Crystal & Symmetry & Case & Functional & Result \\
\hline
GeMgN$_{2}$ & R$\bar{3}$m & - & PET-OMat-S+D3(BJ) (machine-learned potential) & elastic constant C44 128.2 GPa; Poisson's ratio (Hill average) 0.166; longitudinal speed of sound in a polycrystal 8.381 km/s; transverse speed of sound in a polycrystal 5.305 km/s; elastic Debye temperature 822.7 K \\
LaSSbSr & R3m & - & SevenNet-0 (machine-learned potential) & elastic constant C44 25.59 GPa; Poisson's ratio (Hill average) 0.317; longitudinal speed of sound in a polycrystal 3.854 km/s; transverse speed of sound in a polycrystal 1.994 km/s; elastic Debye temperature 209.6 K \\
Cu$_{8}$Ru & I4/mmm & at p = 12 GPa & r2SCAN & change in volume -5.708 % \\
Al$_{3}$GaS$_{4}$Se$_{2}$ & Cm & - & SevenNet-0 (machine-learned potential) & shear modulus (Hill average) 15.91 GPa; Young's modulus (Hill average) 39.64 GPa; Poisson's ratio (Hill average) 0.245; longitudinal speed of sound in a polycrystal 4.095 km/s; transverse speed of sound in a polycrystal 2.378 km/s; elastic Debye temperature 265.9 K \\
Ag$_{2}$Ba$_{2}$OS$_{3}$ & Fmmm & - & PBEsol & volume 23 Å³/atom \\
Ta8SiGe3 & P422 & - & MACE-MPA-0 (machine-learned potential) & elastic constant C44 100.6 GPa; Poisson's ratio (Hill average) 0.337; longitudinal speed of sound in a polycrystal 5.076 km/s; transverse speed of sound in a polycrystal 2.518 km/s; elastic Debye temperature 329.2 K \\
LaLiO$_{2}$ & P6$_{3}$/mmc & - & r2SCAN & formation energy -2.9 eV/atom \\
CuPtTi & P$\bar{6}$m2 & - & r2SCAN & density of states within about 0.2 eV of the Fermi level 0.932 states/eV per atom; mean Fermi velocity 4.189 10⁵ m/s; Drude plasma energy (mean over directions) 6.024 eV; Drude plasma energy (in the basal plane) 5.436 eV; Drude plasma energy (along c) 7.055 eV; resistivity times mean free path, ρλ (mean over directions) 6.510 10⁻¹⁶ Ω m² \\